## Cu substituting for Si at the (110) twin boundary in MnP-type NiSi, 1.47 solute atoms per nm²
RPBE results
remark: not checked against measurements
segregation energy at the most favorable site relative to the corresponding bulk NiSi site, negative if segregating: -0.60 eV